| Compound | Symmetry | Case | Theory | Result |
|---|---|---|---|---|
| Ca2AlNS2 | Cmc21 | - | PET-MAD-S 1.6 (machine-learned potential) | bulk modulus 67 GPa |
| indium germanate (In$_2$Ge$_2$O$_7$) | Fd$\bar{3}$m | biaxially strained by +1.5% in the (111) plane | r2SCAN meta-GGA | mean electron effective mass 0.21 m_e |